Computed values

Formula	System	Theory	Remark	Result
fluorinated monoclinic HfO2(-111), with 18.3 F per nm²	reaction Hf(dmae)2* + F* + Hdmae(g) → Hf(dmae)3* + HF(g) (dmae = 2-dimethylaminoethoxide) at a top Hf atom (originally bonded to 6 F; already out on the surface, 6.3 Å from its lattice site), in a rebuilt form of the surface, 1.31 nm² cell	r2SCAN+rVV10	not checked against measurements; crowded by its periodic images; includes a rearrangement of the surface; the surface has many rebuilt forms, and lower ones may exist; the surface is metastable, as it has a lower form	ligand uptake energy (negative = exothermic) 0.27 eV
surface obtained by adding 10.7 H atoms per nm² to bare Mo(110)	recoil ejection of H from the surface, kick along the outward normal to the H atom, which has 3 H-Mo bonds to the surface and is outermost, 0.84 nm² cell at 0 K	r²SCAN	-	⟨d(H-Mo)⟩ to the surface before the kick 1.99 Å; initial Bader charge of the H recoil atom -0.42 e; pre-recoil average Bader net charge of the molybdenum atoms bonded to it 0.27 e